DFT (r2SCAN) gives the (P_Si + Sn_Si) complex in α-quartz silicon dioxide [P3₂21] (μ_tot(q = +1) = 0 μB, μ_tot(q = 0) = 1 μB) (remark: other motions may carry the capture; one vibration describes it poorly; such barriers missed their lab check, and real ones can be far lower) a Marcus activation energy for electron capture by the defect in charge state +1 of 0.11 eV. HISS predicts that the (B_Si + Feᵢ) complex in elemental silicon-I (μ_tot(q = +1) = 4 μB, μ_tot(q = 0) = 3 μB) (remark: such barriers missed their lab check, and real ones can be far lower) has an E_b (Marcus), hole capture, q = 0 of 0.03 eV. HISS gives an Oᵢ center in cubic yttrium(III) oxide (μ_tot(q = 0) = 0 μB, μ_tot(q = -1) = 1 μB, q = 0 in a metastable atomic configuration) (remark: a lower electronic state was found; one charge is never the lowest (negative U); one vibration describes it poorly; from an extrapolated curve; such barriers missed their lab check, and real ones can be far lower) a Marcus activation energy for electron capture by the defect in charge state 0 of 0.04 eV. HISS gives Co on Zn's site in ZnTe [F-43m] (net spin 3 μB at charge 0 and 2 μB at charge -1) (remark: such barriers missed their lab check, and real ones can be far lower) a Marcus activation energy for electron capture by the defect in charge state 0 of 0.85 eV. HISS gives the (C_As + V_As) complex in cubic gallium(III) arsenide (μ_tot(q = +2) = 0 μB, μ_tot(q = +1) = 1 μB) (remark: one charge is never the lowest (negative U); such barriers missed their lab check, and real ones can be far lower) an E_b (Marcus), hole capture, q = +1 of 0.02 eV. hybrid DFT (HSE06) predicts that a B_Mg center in magnesia [Fm3̄m] (μ_tot(q = 0) = 1 μB, μ_tot(q = -1) = 0 μB) (remark: other motions may carry the capture; one vibration describes it poorly; from an extrapolated curve; such barriers missed their lab check, and real ones can be far lower) has an E_b (Marcus), hole capture, q = -1 of 1.74 eV. hybrid DFT (HSE06) gives an Os_Al center in w-aluminium nitride (μ_tot(q = +1) = 0 μB, μ_tot(q = 0) = 1 μB) (remark: such barriers missed their lab check, and real ones can be far lower) a Marcus activation energy for electron capture by the defect in charge state +1 of 0.84 eV, a ΔE_b for hole capture, q = 0 (classical, from potential energy curves along the configuration coordinate) of 2.04 eV and an E_b (Marcus), hole capture, q = 0 of 1.87 eV. hybrid DFT (HSE06) predicts that a Re_Ti center in antiferrodistortive strontium titanium oxide (μ_tot(q = +3) = 0 μB, μ_tot(q = +2) = 1 μB) (remark: the carrier changes its orbital on the way; depends on the cell's size; may include a distortion of the host itself; such barriers missed their lab check, and real ones can be far lower) has a Marcus activation energy for electron capture by the defect in charge state +3 of 0.03 eV, a ΔE_b for hole capture, q = +2 (classical, from potential energy curves along the configuration coordinate) of 0.35 eV and an E_b (Marcus), hole capture, q = +2 of 0.34 eV. DFT (r2SCAN) gives a Hg_Ti center in rutile titania [P4₂/mnm] (μ_tot(q = +1) = 1 μB, μ_tot(q = 0) = 0 μB) (remark: one charge is never the lowest (negative U); depends on the cell's size; the host also self-traps holes; from an extrapolated curve; such barriers missed their lab check, and real ones can be far lower) an E_b (Marcus), hole capture, q = 0 of 0.05 eV. DD-r²SCAN gives a V_Al center in θ-aluminium oxide [C2/m] (Al site, CN = 4 (O), d_avg = 1.77 Å, M = 2 μB (q = -1), 1 μB (q = -2), metastable at q = -2) (remark: such barriers missed their lab check, and real ones can be far lower) a Marcus activation energy for electron capture by the defect in charge state -1 of 1.75 eV and an E_b (Marcus), hole capture, q = -2 of 0.70 eV. DD-r²SCAN predicts that the (Ag_Zn + V_Zn) complex in wurtzite zinc(II) oxide [P6₃mc] (μ_tot(q = -2) = 1 μB, μ_tot(q = -3) = 0 μB) (remark: the pair isn't bound at some charges; other motions may carry the capture; such barriers missed their lab check, and real ones can be far lower) has an E_b (Marcus), hole capture, q = -3 of 0.67 eV. DD-r²SCAN predicts that a Zn_Ga center in beta-gallia (Ga site, CN = 4 (O), d_avg = 1.84 Å, M = 1 μB (q = 0), 0 μB (q = -1), metastable at q = -1) (remark: the host also self-traps holes; such barriers missed their lab check, and real ones can be far lower) has an E_b (Marcus), hole capture, q = -1 of 0.04 eV. hybrid DFT (HSE06) predicts that a Pd_Cd center in sphalerite-type cadmium(II) telluride (μ_tot(q = +1) = 3 μB, μ_tot(q = 0) = 2 μB) (remark: such barriers missed their lab check, and real ones can be far lower) has a Marcus activation energy for electron capture by the defect in charge state +1 of 1.73 eV, a ΔE_b for hole capture, q = 0 (classical, from potential energy curves along the configuration coordinate) of 0.00 eV and an E_b (Marcus), hole capture, q = 0 of 0.00 eV. DD-r²SCAN gives a Ni_La center in hexagonal lanthanum(III) oxide [P3̄m1] (μ_tot(q = 0) = 3 μB, μ_tot(q = -1) = 2 μB) (remark: the host also self-traps holes; such barriers missed their lab check, and real ones can be far lower) an E_b (Marcus), hole capture, q = -1 of 0.07 eV. DFT (r2SCAN) predicts that the (Be_Ga + V_Ga) complex in hexagonal gallium(III) nitride (μ_tot(q = -1) = 3 μB, μ_tot(q = -2) = 2 μB, q = -2 in a metastable atomic configuration) (remark: the spin is unsure; such barriers missed their lab check, and real ones can be far lower) has a Marcus activation energy for electron capture by the defect in charge state -1 of 0.39 eV and an E_b (Marcus), hole capture, q = -2 of 0.56 eV. DD-r²SCAN gives the (Mg_Si + Hᵢ) complex in 4H-carborundum [P6₃mc] (at the k site of Si, total magnetic moment 1 μ_B for q = 0 and 0 μ_B for q = -1) (remark: such barriers missed their lab check, and real ones can be far lower) an E_b (Marcus), hole capture, q = -1 of 0.14 eV. DFT (r2SCAN) predicts that a Zn_Hf center in zircon-type hafnium orthosilicate (μ_tot(q = +1) = 1 μB, μ_tot(q = 0) = 0 μB) (remark: the same atoms are lower as another defect; the spin is unsure; one charge would lose its carrier to a band; from an extrapolated curve; such barriers missed their lab check, and real ones can be far lower) has an E_b (Marcus), hole capture, q = 0 of 0.15 eV. DFT (r2SCAN) gives vanadium (V, which isn't a vacancy) on Zr's site in monoclinic ZrO2 [P21/c] (net spin 0 μB at charge +1 and 1 μB at charge 0) (remark: such barriers missed their lab check, and real ones can be far lower) a Marcus activation energy for electron capture by the defect in charge state +1 of 0.68 eV. hybrid DFT (HSE06) gives interstitial F next to interstitial H in bixbyite In2O3 [Ia-3] (net spin 1 μB at charge +1 and 0 μB at charge 0) (remark: from an extrapolated curve; such barriers missed their lab check, and real ones can be far lower) a Marcus activation energy for electron capture by the defect in charge state +1 of 0.56 eV. hybrid DFT (HSE06) gives a V_As center in zinc-blende aluminium arsenide [F4̄3m] (μ_tot(q = +3) = 0 μB, μ_tot(q = +2) = 1 μB) (remark: one charge is never the lowest (negative U); other motions may carry the capture; such barriers missed their lab check, and real ones can be far lower) a Marcus activation energy for electron capture by the defect in charge state +3 of 0.58 eV. hybrid DFT (HSE06) gives a Pb_Zn center in cubic zinc(II) selenide (μ_tot(q = +2) = 0 μB, μ_tot(q = +1) = 1 μB) (remark: such barriers missed their lab check, and real ones can be far lower) a Marcus activation energy for electron capture by the defect in charge state +2 of 1.62 eV, a ΔE_b for hole capture, q = +1 (classical, from potential energy curves along the configuration coordinate) of 0.00 eV and an E_b (Marcus), hole capture, q = +1 of 0.00 eV. DD-r²SCAN predicts that a Bi_Sn center in cassiterite (stannic oxide) (μ_tot(q = 0) = 1 μB, μ_tot(q = -1) = 0 μB) (remark: such barriers missed their lab check, and real ones can be far lower) has a Marcus activation energy for electron capture by the defect in charge state 0 of 0.00 eV, a ΔE_b for hole capture, q = -1 (classical, from potential energy curves along the configuration coordinate) of 1.70 eV and an E_b (Marcus), hole capture, q = -1 of 1.46 eV. DD-r²SCAN gives the (N_O + Sn_In) complex in indium gallium zinc oxide [P2/m] (ordered cations, In-site coordination 6 O (2.19 Å mean) and O-site coordination 3 In + 1 Zn (2.12 Å mean), magnetic moment 2 μB at charge +2 and 1 μB at charge +1, metastable structure in charge state +1) (remark: one charge is never the lowest (negative U); the pair isn't bound at some charges; such barriers missed their lab check, and real ones can be far lower) a Marcus activation energy for electron capture by the defect in charge state +2 of 0.97 eV and an E_b (Marcus), hole capture, q = +1 of 0.00 eV. DFT (r2SCAN) gives Al on C's site next to interstitial H in C [Fd-3m] (net spin 0 μB at charge 0 and 1 μB at charge -1) (remark: the pair isn't bound at some charges; other motions may carry the capture; one vibration describes it poorly; from an extrapolated curve; such barriers missed their lab check, and real ones can be far lower) an E_b (Marcus), hole capture, q = -1 of 0.34 eV.